Calculated properties

glassy TeO$_{2}$, reaction Te-O + NH3 → Te-NH2 + H-O of one molecule with one Te-O bond, at one 1.99 Å bond picked as typical, with the attacked Te bonded to 4 O, and the leaving O to 2 Te at an angle of 126° to the bond | transition-state theory on r²SCAN+rVV10 (remark: not checked against measurements; a learned potential made the glass; may be several orders of magnitude too high; a higher saddle may lie on the way; no tunnelling or back reaction) | intrinsic rate constant at 25 °C with the molecule in place at the bond (log10 of the value in s⁻¹) -8.8 | common logarithm of the rate per bond in s⁻¹ at sorption equilibrium with 1 bar of gas at 25 °C -14.3
perovskite SrHfO3 with 1 In for Hf and 1 F for O in 8 formula units, lowest arrangement found, stress-free, space group P1 | r²SCAN+rVV10 (remark: not checked against measurements) | effective CN of Hf atoms 6 | greatest distance of any Hf atom from its ideal site 0.11 angstrom | mean In–X distance (X = bonded atom) 2.131 angstrom | minimum first-shell bond length R$_{min}$ of In 2.093 angstrom | effective CN of In atoms 5.9 | greatest distance of any In atom from its ideal site 0.09 angstrom
Ga-Zn-O in the amorphous phase (Ga:Zn at. ratio 2:1), O atom (bonded to 2 Ga and 1 Zn; to 3 Ga without the defect; 3.64 Å from the defect) at an O vacancy with one H 4.1 Å away (charge -1; as H on metal; the missing O was bonded to 2 Ga and 1 Zn; the metals nearest to the vacant site are Zn at 1.3 Å, Ga at 1.4 Å, Ga at 2.5 Å, Ga at 3.3 Å and Ga at 3.7 Å) | HSE06 on r²SCAN geometries (remark: such values missed their lab check; a learned potential made the glass; metals trap two of the electrons; includes a lasting rearrangement of the glass) | ¹⁷O QCC (C_Q) 5.08 MHz
first transition state in the aqueous oxidation of the Ge-Ge bond of Ge(GeH3)(OH)F-GeH3 (a cluster model of germanium) by HO2⁻, 3 further explicit waters, etchant at 1 mol/L, multistep oxidation; at this point: Ge-O forms | B3LYP-D4/C-PCM | Ge-Ge bond distance (bond to the leaving group) 2.451 angstrom | imaginary frequency magnitude 48 cm^-1 | Ge-O distance (forming bond) 3.374 angstrom | attack angle relative to the bond to the leaving group 76 degrees
(0001) surface of β-Si$_{3}$N$_{4}$ covered by 6.0 NH$_{2}$ and 6.0 NH per nm², reaction N-H* + CoCp(CO)2 → N-Co(CO)2* + CpH (first ligand exchange), 1.50 nm² cell | RPBE//r²SCAN+rVV10 (remark: r2SCAN+rVV10 missed its lab check on barriers) | activation barrier relative to the adsorbed state 2.59 eV | energy of the transition state above the separated reactants 2.83 eV | reverse reaction barrier relative to the adsorbed product state 0.57 eV
a rearranged form of bare monoclinic ZrO2(001), after replacing 0.9 O per nm² by S, 1.07 nm² cell | r²SCAN+rVV10 | vacuum-level shift ΔE$_{vac}$ from the unmodified surface, with the slab-interior potential as reference 0.11 eV
2H-stacked MoTe$_{2}$ (P63/mmc) in which zirconium substitutes for 4.17% of the molybdenum atoms (impurity density 5.4×10²⁰ cm⁻³), bulk layered crystal, periodic array of neutral dopants, at the undoped r2SCAN+rVV10 lattice, site symmetry mm2, no spin-orbit coupling | r²SCAN on r²SCAN+rVV10 geometries (remark: not checked against measurements; another form is close in energy, and other methods may prefer it; its carriers are neither clearly free nor bound) | E$_{c}$(K) − E$_{CBM}$ in the undoped host 0.139 eV | change on doping in the energy of the conduction valley at K relative to the band edge 0.020 eV | undoped-host depth of the valence-band extremum at K below the valence-band edge 0.071 eV
exchange reaction CuI(g) + BCl$_{3}$(g) → CuCl(g) + BCl$_{2}$I(g) | collision-limit rate theory on ωB97M-V//ωB97X-D3(BJ) (remark: not checked against measurements; no saddle was found, and the real rate may be far lower) | upper bound on log10(k$_{∞}$/cm³ molecule⁻¹ s⁻¹) at 100 °C -19.0 | upper bound on log10(k$_{∞}$/cm³ molecule⁻¹ s⁻¹) at 200 °C -16.8 | upper bound on log10(k$_{∞}$/cm³ molecule⁻¹ s⁻¹) at 300 °C -15.4 | upper bound on log10(k$_{∞}$/cm³ molecule⁻¹ s⁻¹) at 400 °C -14.4
Zr–O bond cleavage in the zirconium silicate cluster model Zr(OSiH$_{3}$)$_{2}$(OH)–OSiH$_{3}$ by aqueous H$_{2}$O$_{2}$ with the reagent's O–O bond left intact, 3 further explicit waters, etchant at 1 mol/L, a path on which the metal first binds the new group | ωB97M-V/SMD//B3LYP-D4 (remark: this method missed its lab check; the metal has fewer neighbors than in many solids, so may react far more easily than its film; the metal may hold too few waters; ωB97M-V's barriers on metals are below measured ones; forms with a further bridge, which can be much lower, were left out) | electronic part (gas phase) of the Gibbs activation barrier at 25 °C 64.9 kJ mol⁻¹ | continuum solvation contribution to the Gibbs energy of activation at 25 °C -37.0 kJ mol⁻¹ | ΔZPE term of the free-energy barrier ΔG‡ at 25 °C 2.3 kJ mol⁻¹ | ΔH$_{therm}$ contribution to ΔG‡(25 °C) -4.4 kJ mol⁻¹ | entropic contribution (−TΔS‡) to the Gibbs free energy of activation at 25 °C 10.9 kJ mol⁻¹
amorphous InGaZnO_x (In/Ga/Zn molar ratio 2/3/1), In atom (neighbours O at 2.08, 2.11, 2.16, 2.40 and 2.60 Å; H at 1.80 Å; nearest metal Zn at 3.05 Å; 1.8 Å from the defect) at interstitial H (charge -1; as H on metal; nearest metals In at 1.8 Å, Zn at 1.9 Å, Ga at 2.3 Å, In at 2.6 Å and In at 3.5 Å) | r²SCAN (remark: such values missed their lab check, which had only other elements; a learned potential made the glass; usually not the lowest form at this charge; includes a lasting rearrangement of the glass) | quadrupole coupling constant C_Q of ¹¹⁵In -304 MHz | quadrupolar asymmetry parameter η$_{Q}$ 0.77
interstitial Ta in amorphous Al$_{2}$O$_{3}$, charge +2, Fermi level at mid-gap, mean over cells' lowest sites | DD-PBE0 on r²SCAN geometries (remark: not checked against measurements; a learned potential made the glass) | dissolution energy with respect to a free Ta atom -6.65 eV
ordered PbZr$_{0.5}$Ti$_{0.5}$O$_{3}$ (R3m), Ag substitutional on Zr ($\mathrm{Ag_{Zr}}$) | HSE (remark: a further charge may be stable) | highest thermodynamically stable charge state 3 e | lowest charge state that is stable -3 e
one In atom on free-standing pristine graphene, at 6% biaxial tension | HSE06+rVV10 on r²SCAN+rVV10 geometries (remark: the same calculation in r2SCAN+rVV10 missed its lab check) | E$_{bind}$ at the most favourable binding site, free-atom reference, positive when bound 1.46 eV | saddle-point energy for passing through, measured from the free-atom limit 7.52 eV
TiSi2 (Cmcm), Ca on Ti's site | r²SCAN | net Bader charge of calcium 1.08 e | atomic magnetic moment of calcium 0 μB | defect relaxation volume 13.4 Å^3 | shortest Ca-Si interatomic distance 2.66 angstrom | shortest Ca-Ti interatomic distance 3.29 angstrom
gas-phase TaH$_{3}$I$_{2}$ + AlH$_{3}$ ligand-exchange product complex before dissociation into TaH$_{4}$I and AlH$_{2}$I, singlet | PW6B95-D3(BJ)//ωB97X-D3(BJ) (remark: not checked against measurements) | enthalpy relative to the separated reactants at 298 K -163.5 kJ mol⁻¹
a-SiO$_{2}$ surface, OH coverage 4.1 nm⁻², reaction O-H* + O-V(NMe2)3* → (O)2V(NMe2)2* + HNMe2 (later ligand exchange; following O-H* + V(NMe2)4 → O-V(NMe2)3* + HNMe2; the grafted V is bonded to one O of the surface), 1.45 nm² cell | ωB97M-V//r²SCAN+rVV10 with a CCSD(T) cluster correction (remark: r2SCAN+rVV10 missed its lab check on barriers; a higher saddle may lie on the way; one patch of a glass that a learned potential made) | ΔE‡ 0.65 eV | reverse reaction barrier relative to the adsorbed product state 0.70 eV | overall barrier height, largest energy difference between any state and a later, higher one, counting desorption 0.82 eV
gaseous BMe(OH)2, name: dihydroxy(methyl)borane | binary-encounter-Bethe (BEB) theory on G0W0 levels//ωB97X-D3(BJ) (remark: this method missed its lab check) | maximum total EI cross section 8.65 Å²
theta-aluminum oxide, vacancy–vacancy complex ($\mathrm{V_{O}}$–$\mathrm{V_{O}}$), charge +1, spin 1/2, on the O site with 3 Al at a mean 1.83 Å and the O site with 3 Al at a mean 1.79 Å, about C1 symmetry, nucleus: O with 3 Al at 1.76 to 1.88 Å, 1.78 Å from the atom with the most spin | r²SCAN on HSE06 geometries (remark: this charge is never the stable one) | quadrupolar coupling constant χ of oxygen-17 4.02 MHz | local spin population from Voronoi analysis 0.029 electrons
In-Ga-O in the amorphous phase (In:Ga at. ratio 1:2), O atom (bonded to 4 Ga at 1.86 to 2.21 Å), defect-free, quenched sample 8 | HSE06 on r²SCAN geometries (remark: such values missed their lab check; a learned potential made the glass) | ¹⁷O QCC (C_Q) 2.78 MHz
bare (110)-oriented niobium surface, ordered monolayer of the carboxylic acid C19H38O2 (R-COOH → RCOO* + ½ H2, R = octadecyl), 3.72 molecules per nm², 2 per cell | rev-vdW-DF2 (remark: this kind of calculation missed its lab check; such tilts were far too large; a carboxylate has bent over, and binds through its carbon too) | average chain tilt angle with respect to the surface normal 49.5 degrees
In-Ga-O in the amorphous phase (In:Ga at. ratio 3:1), O atom (bonded to 2 In and 2 Ga; 2.47 Å from the defect) at an O vacancy holding two H (charge 0; as two H on metals; the missing O was bonded to 3 In and 1 Ga; nearest metals Ga at 2.1 Å, In at 2.2 Å, In at 2.2 Å, In at 2.3 Å and In at 3.6 Å) | LAK on r²SCAN geometries (remark: such values missed their lab check; a learned potential made the glass) | ¹⁷O QCC (C_Q) -3.18 MHz
ordered In$_{0.75}$Al$_{0.25}$As (P-43m), Rh substitutional on Al ($\mathrm{Rh_{Al}}$), an ordered alloy | HSE (remark: spin-orbit coupling matters here, and is left out; less sure for a partly filled d or f shell) | (0/+) donor level above the valence band 0.44 eV | (0/+) donor level below the conduction band 0.60 eV | (-/0) acceptor level above the valence band 0.71 eV | (-/0) acceptor level below the conduction band 0.33 eV
Ga-Zn-O in the amorphous phase (Ga:Zn at. ratio 1:5), Zn atom (bonded to 4 O; 3.34 Å from the defect) at interstitial H (charge +1; as a hydroxyl; nearest metals Zn at 2.5 Å, Zn at 2.6 Å, Zn at 2.6 Å, Zn at 2.7 Å and Zn at 2.7 Å) | r²SCAN (remark: such values missed their lab check; a learned potential made the glass; includes a lasting rearrangement of the glass; the sign means little, as η is near 1) | ⁶⁷Zn NMR quadrupolar coupling parameter C_Q -17.6 MHz | quadrupolar asymmetry parameter η$_{Q}$ 0.93
aqueous cleavage of the Ge-O bond of GeH(GeH3)2-OH (a cluster model of germanium) by F⁻, 3 further explicit waters, etchant at 1 mol/L, associative path | ωB97M-V/C-PCM//B3LYP-D4 (remark: this method missed its lab check) | Gibbs free energy barrier at 25 °C (largest rise from the reactants or any preceding minimum) 80.7 kJ mol⁻¹ | decadic logarithm of the Eyring–Polanyi rate per bond in s⁻¹ at 25 °C with etchant at 1 mol dm⁻³ -1.4